DFT results

r2SCAN shifted to the HSE06 gap predicts that stannite CdCu₂S₄Sn has a n_∞ of 2.83, a clamped-ion dielectric permittivity ε(∞) of 7.99, a refractive index at 589 nm of 3.03, a birefringence in the long-wavelength limit of 0.174, an optical anisotropy Δn (589 nm) of 0.130 and a direct optical absorption onset E_onset at 1 μm⁻¹ of 1.08 eV.
DFT (r2SCAN) predicts that MgTaRu2 (space group P4/mmm) has an interband imaginary permittivity ε″ at 3 eV of 20 and an interband imaginary permittivity ε″ at 5 eV of 15.
DFT (r2SCAN) gives Au₃BiCa₂ (space group #191) a 450 nm reflectance of 41 %, a 550 nm reflectance of 36 %, a 633 nm reflectance of 48 % and a 650 nm reflectance of 52 %.
DFT (r2SCAN) predicts that Ta6CrAl (space group Pm-3) has a Re ε_r at 633 nm wavelength of -11 and an absorptive part ε_2 of the complex permittivity for 633 nm light of 34.